Calculated properties

Mn₂PtO₆ (P4₂/mnm), double counting: following, bands: pbesol, kelvin: 600, wavelength: 633 / PBEsol+DMFT at 600 K with no U on the anions, paramagnetic, at long wavelengths / DMFT refractive index n in the long-wavelength limit: 3.23